ZrSi2 (zirconium disilicide) (Cmcm, #63), Ta solute, chemical potentials bounded by the elemental phases or spontaneous vacancy formation, competing compounds not considered by r2SCAN meta-GGA (remark: this method missed its lab check) → Zr-rich equilibrium activation enthalpy of diffusion via V_Zr, with its most stable site as the zero of energy 8.29 eV, equilibrium activation energy Q for diffusion via Zr vacancies in the Si-rich limit, measured from its lowest-energy site 6.54 eV